Calculated properties

compound & symmetry & case & functional & result \\
\hline
Co₃IrRu₃Ta & P-4m2 & - & GGA-PBEsol & D(E) averaged from about 0.4 eV below to about 0.4 eV above EF 1.163 states/eV per atom \\
ordered K₀.₅Rb₀.₅AgO₂ & Amm2 & - & MACE-MPA-0 (machine-learned potential) & bulk modulus B0 31 GPa \\
CoLaC & P4₂/mmc & zirconium-for-lanthanum substitution, substitution level 1/8 & MACE-MPA-0 (machine-learned potential) & energy of substitution -0.2 eV \\
MoO₃ & P1 & neutral oxygen-site vacancy (site 9 of 12), 32-atom supercell, Mo-rich conditions & r²SCAN & formation energy E_f 1.1 eV \\